Simulation summary

Q: What does DD-PBE0 on HSE06 geometries give for the C_{N}-Ca_{Al} associate in AlN (charge +1, spin 1/2, about Cs symmetry, nucleus: Al with 4 N at 1.86 to 1.94 Å, 1.94 Å from the atom with the most spin) (remark: this charge is never the stable one)?
A: The quadrupole coupling eQVzz/h of ²⁷Al is 9.36 MHz and the net spin on the atom (in its Voronoi cell) is -0.002 electrons.